## otherwise clean AlAs(110) surface, reaction Al(CH3)2* → AlCH3* + CH3* (decomposition of an adsorbed fragment; the group's CH3 moves to a surface Al atom that is bonded to its site, and its Al atom bonds to a surface As atom that is two bonds from its site) at two bonded surface atoms (Al-CH3 and As-Al(CH3)2), 1.36 nm² simulation cell
r2SCAN+rVV10 results
remark: the surface rearranged as it relaxed
transition-state interatomic distance of the C–Al bond made in the reaction: 1.98 angstrom
transition-state interatomic distance of the Al–As bond made in the reaction: 3.80 angstrom
R(Al-C) in the transition-state geometry, bond broken: 3.11 angstrom
lower bound on ν‡ (imaginary mode, absolute value): 32 cm⁻¹